Simulation summary

otherwise adsorbate-free InAs(110) surface, reaction CH3* → CH2* + H* (decomposition of an adsorbed fragment; the group's H moves to a surface As atom that is bonded to its site, and its C atom bonds to a surface In atom that is two bonds from its site) at two bonded surface atoms (In-CH3 and As-H), 1.57 nm² surface cell by r²SCAN+rVV10 → Bader partial charge of the reacting arsenic atom at the transition state -0.68 e, Bader partial charge of the reacting indium atom at the transition state 0.90 e, Bader partial charge of the reacting carbon atom at the transition state -0.72 e, Bader partial charge of the reacting hydrogen atom at the transition state 0.04 e